First-principles data

LAK on r2SCAN geometries run on amorphous ternary oxide containing indium and gallium in a mole ratio of 1 to 5, O atom (bonded to 1 In and 2 Ga; 3.97 Å from the defect) at interstitial H (charge +1; as a hydroxyl; nearest metals Ga at 2.4 Å, Ga at 2.6 Å, Ga at 2.9 Å, Ga at 2.9 Å and In at 3.1 Å) (remark: such values missed their lab check; a learned potential made the glass; includes a lasting rearrangement of the glass) finished: ¹⁷O quadrupolar coupling constant C_Q = 4.96 MHz
HSE06 on r2SCAN geometries run on amorphous indium gallium zinc oxide with an atomic ratio of In:Ga:Zn = 10:1:1, O atom (bonded to 2 In, 1 Ga and 1 Zn; to 1 In, 1 Ga and 1 Zn without the defect; 2.48 Å from the defect) at interstitial H (charge -1; as H on metal; nearest metals Zn at 1.9 Å, Ga at 2.0 Å, In at 2.1 Å, In at 3.1 Å and In at 3.1 Å) (remark: such values missed their lab check; a learned potential made the glass; usually not the lowest form at this charge) finished: ¹⁷O quadrupolar coupling constant C_Q = -4.43 MHz
HSE06 on r2SCAN geometries run on amorphous indium gallium zinc oxide with an atomic ratio of In:Ga:Zn = 1:3:6, O atom (bonded to 1 In, 1 Ga and 2 Zn; 3.88 Å from the defect) at an O vacancy holding one H (charge -1; as H on metal; the missing O was bonded to 1 Ga and 3 Zn; nearest metals Ga at 1.8 Å, Zn at 2.0 Å, Zn at 2.0 Å, Zn at 2.6 Å and In at 3.3 Å) (remark: such values missed their lab check; a learned potential made the glass; it may ionize in a larger cell; metals trap two of the electrons, and in HSE06 such forms are almost never as stable as charge +1) finished: ¹⁷O quadrupolar coupling constant C_Q = 2.87 MHz
DFT-r2SCAN run on amorphous indium gallium zinc oxide with an atomic ratio of In:Ga:Zn = 2:3:1, O atom (bonded to 1 In and 2 Ga; 3.55 Å from the defect) at interstitial H (charge +1; as a hydroxyl; nearest metals Ga at 2.4 Å, Ga at 2.5 Å, Ga at 3.2 Å, Ga at 3.2 Å and In at 3.5 Å) (remark: such values missed their lab check; a learned potential made the glass; includes a lasting rearrangement of the glass) finished: ¹⁷O quadrupolar coupling constant C_Q = 5.30 MHz, asymmetry parameter η of the electric field gradient tensor = 0.28